{"compound": "cinnabar-type CdTe", "space_group": "P3121, trigonal", "method": "HISS", "lowest zone-center optical phonon frequency (negative if imaginary) [cm⁻¹]": 26.63}
{"compound": "InAl3As3P", "space_group": "Pm, monoclinic", "method": "PET-MAD-S 1.6 (machine-learned potential)", "lowest zone-center optical phonon frequency (negative if imaginary) [cm⁻¹]": 56.66}
{"compound": "CdZn4Te5", "space_group": "P3m1", "system": "+1% biaxial strain in the (0001) plane", "method": "PBEsol", "lowest zone-center optical phonon frequency (negative if imaginary) [cm⁻¹]": 15.31}
{"compound": "LiBeP", "space_group": "P4/nmm, tetragonal", "system": "+1.5% uniaxial strain along [001]", "method": "PBEsol", "lowest zone-center optical phonon frequency (negative if imaginary) [cm⁻¹]": 195.5, "directionally averaged lattice thermal conductivity κ_L at 300 K [W/(m K)]": 9.219, "lattice thermal conductivity perpendicular to the c axis at 300 K [W/(m K)]": 11.59, "orientation-averaged phonon thermal conductivity at 300 K for isotopically pure material [W/(m K)]": 9.320}
{"compound": "TiMoP2", "space_group": "P-3m1, trigonal", "method": "PBEsol", "lowest zone-center optical phonon frequency (negative if imaginary) [cm⁻¹]": 227.3, "basal-plane ρ_e-ph at 300 K [μΩ·cm]": 28.66, "phonon contribution to the c-axis resistivity at 300 K [μΩ·cm]": 32.12, "electron-phonon coupling parameter": 0.323, "electron mean free path (EMFP) at 300 K [nm]": 6.352}
{"compound": "Cs2PbCl2At2", "space_group": "I4/mmm, tetragonal", "system": "at 6 GPa", "method": "HSE06", "lowest zone-center optical phonon frequency (negative if imaginary) [cm⁻¹]": 22.73}
{"compound": "HfNb3Zn4", "space_group": "I4/mmm", "method": "r²SCAN", "lowest zone-center optical phonon frequency (negative if imaginary) [cm⁻¹]": 35.23}
{"compound": "Pt5Al", "space_group": "P4/mmm, tetragonal", "method": "PET-OMAD-S (machine-learned potential)", "lowest zone-center optical phonon frequency (negative if imaginary) [cm⁻¹]": 51.18}
{"compound": "CdHgZn2Se4", "space_group": "P-42m, tetragonal", "system": "+4.5% shear strain between [110] and [001]", "method": "PBEsol", "lowest zone-center optical phonon frequency (negative if imaginary) [cm⁻¹]": 30.34}
{"compound": "V4Ga2CN", "space_group": "P-3m1", "method": "PBEsol", "lowest zone-center optical phonon frequency (negative if imaginary) [cm⁻¹]": 98.69, "basal-plane ρ_e-ph at 300 K [μΩ·cm]": 15.61, "phonon contribution to the c-axis resistivity at 300 K [μΩ·cm]": 91.08, "electron-phonon coupling parameter": 0.272, "electron mean free path (EMFP) at 300 K [nm]": 6.293}
{"compound": "ordered In0.25Al0.75P", "space_group": "Pmm2, orthorhombic", "system": "on the lattice of InAl3As4", "method": "HSE06", "lowest zone-center optical phonon frequency (negative if imaginary) [cm⁻¹]": 91.31}
{"compound": "Ca5NbO6", "space_group": "C2/m, monoclinic", "system": "+2.4% uniaxial strain along [100], other dimensions held", "method": "r²SCAN", "lowest zone-center optical phonon frequency (negative if imaginary) [cm⁻¹]": 56.19}
{"compound": "ScBiS3", "space_group": "R3c, rhombohedral", "system": "-0.8% uniaxial strain along [1-100]", "method": "PET-OMAD-S (machine-learned potential)", "lowest zone-center optical phonon frequency (negative if imaginary) [cm⁻¹]": 57.87}
{"compound": "LuWO4", "space_group": "P2/c", "system": "at 15 GPa", "method": "r²SCAN", "lowest zone-center optical phonon frequency (negative if imaginary) [cm⁻¹]": 107.9}
{"compound": "Y3PtNi2", "space_group": "P4/mmm, tetragonal", "method": "MACE-MPA-0 (machine-learned potential)", "lowest zone-center optical phonon frequency (negative if imaginary) [cm⁻¹]": 47.71}
{"compound": "SrGe2Br5Cl", "space_group": "Cm, monoclinic", "method": "PET-OMAD-S (machine-learned potential)", "lowest zone-center optical phonon frequency (negative if imaginary) [cm⁻¹]": -63.17}
{"compound": "RbRaF6", "space_group": "Pm-3, cubic", "system": "-2% uniaxial strain along [001]", "method": "PBEsol", "lowest zone-center optical phonon frequency (negative if imaginary) [cm⁻¹]": 67.43}
{"compound": "InGaPAs", "space_group": "P3m1, trigonal", "system": "-0.8% biaxial strain in the (10-10) plane", "method": "GFN1-xTB (tight binding)", "lowest zone-center optical phonon frequency (negative if imaginary) [cm⁻¹]": 24.45}
{"compound": "Pb4ZnS4Se", "space_group": "R3m, rhombohedral", "method": "SevenNet-l3i5 (machine-learned potential)", "lowest zone-center optical phonon frequency (negative if imaginary) [cm⁻¹]": -37.51}
{"compound": "AuBe5-type ZrNi5", "space_group": "F-43m", "method": "r²SCAN", "lowest zone-center optical phonon frequency (negative if imaginary) [cm⁻¹]": 105.4}
{"compound": "LiAuH2", "space_group": "R-3m, rhombohedral", "method": "r²SCAN", "lowest zone-center optical phonon frequency (negative if imaginary) [cm⁻¹]": 225.0}
{"compound": "Ta4NbW", "space_group": "C2/m, monoclinic", "system": "-1.6% biaxial strain in the (010) plane", "method": "r²SCAN", "lowest zone-center optical phonon frequency (negative if imaginary) [cm⁻¹]": 110.3}
{"compound": "Na2PbSe2", "space_group": "P-3m1, trigonal", "method": "PBEsol", "lowest zone-center optical phonon frequency (negative if imaginary) [cm⁻¹]": 49.83, "orientationally averaged electronic relative permittivity ε_r,∞": 7.672, "long-wavelength index of refraction (isotropic average)": 2.770}
{"compound": "SrAl2O4", "space_group": "C2, monoclinic", "system": "-1.5% biaxial strain in the (010) plane", "method": "PBEsol", "lowest zone-center optical phonon frequency (negative if imaginary) [cm⁻¹]": 57.51, "orientationally averaged electronic relative permittivity ε_r,∞": 2.977, "long-wavelength index of refraction (isotropic average)": 1.725, "lab value": "unstrained SrAl2O4 (P21): refractive index 1.663 (at 589 nm, greatest principal value)"}